Computed values

r2SCAN+rVV10 predicts that polar orthorhombic (Pca21) HfO2 with La on 12.5% of the cation sites and W on 6.25% of the cation sites (stress-free, one quasi-random Hf26La4W2O64 cell, uniform polarization reversal with oxygen crossing the cation planes, through Pbcm) has a V‡ per cation site of 34.02 Å^3 and a calculated band gap (at the transition state) of 2.52 eV.

HSE06 ΔSCF on r2SCAN geometries gives a vacancy of O in rutile TiO2 (space group P42/mnm) (charge +2, atom: Ti with 5 O at 1.78 to 1.93 Å, 2.3 Å from the defect) (remark: such values missed their lab check, which had only other elements) a Ti 2p core-electron binding energy shift (ΔCEBE) relative to the pristine lattice of -0.36 eV.

HSE06 on r2SCAN geometries gives a Ga atom (bonded to 4 O; 2.77 Å from the defect) at interstitial H (charge -1; as a hydroxyl; nearest metals In at 2.6 Å, In at 2.7 Å, Ga at 2.8 Å, In at 2.8 Å and In at 3.0 Å) in amorphous In-Ga oxide (In:Ga = 1:1) (remark: such values missed their lab check; a learned potential made the glass; the structure isn't a minimum in HSE06; metals trap two of the electrons, and in HSE06 such forms are almost never as stable as charge +1; includes a lasting rearrangement of the glass) a ⁷¹Ga quadrupole coupling constant (C_Q) of 12.8 MHz.

ωB97M-V//ωB97X-D3(BJ) predicts that CO neutral loss (Rh(CO)(N2)⁻ → Rh(N2)⁻, gas phase) (remark: not checked against measurements; unsure, as CCSD(T) disagrees) has a dissociation energy at 0 K of 2.59 eV.

rev-vdW-DF2 predicts that the band of the bend of OH bonded to Si (the higher in wavenumber of 2 such; one mode per cell) at the reacting site after the step Hf-O-H* + SiCl4 → Hf-O-SiCl3* + HCl (earlier: HfCl4 binds at O-H and loses Cl as HCl, then H2O replaces the grafted group's Cl with OH, releasing HCl (three times)) on (101) surface of α-cristobalite SiO2 with 4.9 Q³ silanols/nm² (cell area 1.6 nm²) (remark: not checked against measurements; the product may have lower forms) has an out-of-plane IR intensity per cell of 4.2 km/mol.

r2SCAN+rVV10 predicts that NO adsorbed on bare CoSi2(111), ending in a Si-Co-Si trilayer (coverage 0.91 per nm², intact) has a length of the shortest adsorbate-to-surface N-Co bond of 1.93 Å, a length of the shortest adsorbate-to-surface N-Si bond of 1.91 Å, a length of the shortest adsorbate-to-surface O-Si bond of 1.75 Å and a largest Δd(N-O) on adsorption of 0.285 Å.

r2SCAN-D4//ωB97X-D3(BJ) gives the gas-phase dissociative ionization e⁻ + MoHCl → MoH + Cl⁺ + 2 e⁻ (remark: not checked against measurements) a thermochemical threshold at 0 K of 16.93 eV.

r2SCAN on HSE06 geometries predicts that Fe on Ga's site in beta-Ga2O3 (space group C2/m) (charge +1, spin 2, on the Ga site with 6 O at a mean 2.00 Å, about C1 symmetry, nucleus: O with 1 Fe at 1.87 Å and 2 Ga at 1.88 Å, 1.87 Å from the atom with the most spin) (remark: the ground state is unsure; in a test radical the isotropic part was over 25% off the all-electron value) has a Fermi contact hyperfine coupling a_iso of ¹⁷O of -9.15 MHz and an electron–nuclear dipolar coupling constant T for ¹⁷O (A∥ = A_iso + 2T) of -2.94 MHz.

r2SCAN with HSE06 band edges predicts that W(i) in m-ZrO2 (optimal growth conditions for doping, W at 0 eV on a chemical-potential scale where the pure element is 0) (remark: a lower state may be missing; not checked against measurements) has an E_f(q = +3, EF = E_VBM) of -4.30 eV, an E_f(q = +2, EF = E_VBM) of -1.17 eV, an E_f(q = +1, EF = E_VBM) of 2.45 eV, an E_f(q = 0, EF = E_VBM) of 6.58 eV and a formation energy with the Fermi level at midgap of 3.51 eV.

PBE0-D3(BJ)//ωB97X-D3(BJ) gives the gas-phase dissociation AlMe3(CO) → AlMe3 + CO (remark: not checked against measurements) a ΔE_diss(0 K) of 0.35 eV.

transition-state theory on r2SCAN+rVV10 predicts that MoCl5 adsorbed on a full inhibitor layer of bis(dimethylamino)dimethylsilane (bound by SiMe2(NMe2)2 + H* → SiC4H12N* + C2H7N; 1.9 per nm²) on disordered RuO2 layer on Ru(0001), with 3.8 OH per nm² (a model of ruthenium's native oxide) (1.57 nm² cell, gas at 10 Pa) (remark: not checked against measurements; one patch of a glass that a learned potential made; the adsorbed precursor is ionized, so this holds only at about one per cell; with estimated vibrations) has a common logarithm of the fraction of sites occupied by the intact molecule at equilibrium at 400 °C, disregarding reactions of -6.4.

ωB97M-V/SMD//B3LYP-D4 predicts that the first transition state in the aqueous cleavage of the Si-C bond of Si(OH)3-CH2NH2 (a cluster model of a low-k film, as made or after a plasma) by OH⁻ (3 further explicit waters, etchant at 1 mol/L, associative path; at this point: Si-O forms) has a Wiberg bond index (WBI) for the Si-C bond to the departing group of 0.68, an IAO net charge q(Si) of the central atom of 1.75 e, a leaving C atom charge (IAO) of -0.58 e and a Si-O Wiberg bond order (forming bond) of 0.26.